Computed values

Q: What does transition-state theory on RPBE-D3(0) on r2SCAN+rVV10 geometries give for one CO molecule on free-standing nanoporous monolayer h-BN (one six-atom ring removed, 6 rim atoms each terminated by one H) (remark: not checked against measurements; rough, by a factor of ten or more; no tunnelling)?
A: The log10 of the rate of crossing the barrier through the sheet in s⁻¹ (per opening, from the gas at 1 bar, 25 °C) is -13.9 and the log10 of the rate of crossing the barrier through the sheet in s⁻¹ (per opening, from the gas at 1 bar, 400 °C) is -3.3.